{"compound": "Lu2OSeF2", "space_group": "R-3m, rhombohedral", "method": "PBEsol", "εs": 15.6}
{"compound": "CuAg2Pt3", "space_group": "P-3m1, trigonal", "method": "OFR2", "V/N [Å³/atom]": 15.0}
{"compound": "ZrHfCSb", "space_group": "P-6m2, hexagonal", "method": "PBEsol", "enthalpy of formation [eV per atom]": -0.86}
{"compound": "Ti6Ta3ZrHf2", "space_group": "Cmmm, orthorhombic", "method": "r²SCAN+rVV10", "enthalpy of formation [eV per atom]": 0.09}
{"compound": "TlCl2Br", "space_group": "Cm, monoclinic", "system": "at 3 GPa", "method": "B1WC", "computed lowest direct bandgap [eV]": 2.901}
{"compound": "BaB2SiSe6", "space_group": "P1, triclinic", "method": "PBEsol", "G_VRH [GPa]": 24.65, "Hill-averaged Young's modulus [GPa]": 61.67, "ν_VRH": 0.251, "longitudinal sound speed in the polycrystalline material [km/s]": 3.849, "isotropic aggregate VS [km/s]": 2.220}
{"compound": "ordered Ga0.8Al0.2As", "space_group": "I-4, tetragonal", "method": "mTASK", "electron band mass [m_0]": 0.10}
{"compound": "lanthanum yttrium oxide", "space_group": "P-3m1, trigonal", "method": "HSE06", "computed band gap Eg [eV]": 5.48}
{"compound": "Hg2Cd2Mg2TeS5", "space_group": "C2, monoclinic", "system": "uniaxial [010] strain of +1.5%", "method": "HSE06", "computed band gap Eg [eV]": 1.58}
{"compound": "Ga2AuCu3Ca4", "space_group": "Cm, monoclinic", "method": "HSE12s", "V/N [Å³/atom]": 22.1}
{"compound": "In3B2As5", "space_group": "Imm2, orthorhombic", "method": "r²SCAN+rVV10", "enthalpy of formation [eV per atom]": -0.04}
{"compound": "Y4Te3Se2S2", "space_group": "C2", "method": "r²SCAN+D3(BJ)-ATM", "remark": "doubtful: it includes the strain energy of another functional's geometry", "enthalpy of formation [eV per atom]": -1.94}